Crystal; Symmetry; Functional; Remark; Bulk modulus [GPa]
Fe2PtCo2NiGa2; P-4m2; SevenNet-l3i5 (machine-learned potential); -; 171
YbGa2P2; P-3m1; DFT-PBEsol; -; 63
Hf2CoPd3Ge3; Amm2, orthorhombic; SevenNet-l3i5 (machine-learned potential); doubtful: it relaxed to a cell whose proportions differ from the given one's by over 8%; 153
Rb2GeSe2O8; R-3m; SevenNet-l3i5 (machine-learned potential); -; 40
ZrFe2Ge; Fm-3m; DFT-r2SCAN; -; 206
Cs2Rb2HgSb2; R-3m, rhombohedral; DFT (LDA); -; 16
Ag2MoTe4; I-42m, tetragonal; rev-vdW-DF2; -; 23
Y5As; R-3m, rhombohedral; DFT-PBEsol; -; 44